Simulation summary

- Im-3m Mo(110) on R-3c Al2O3(01-12), fit 2: r2SCAN+rVV10 with HSE06 band edges (remark: this method failed a lab check: a barrier's change between two metals on one substrate) barrier height Φ_Bn 3.54 eV, barrier height Φ_Bp 4.66 eV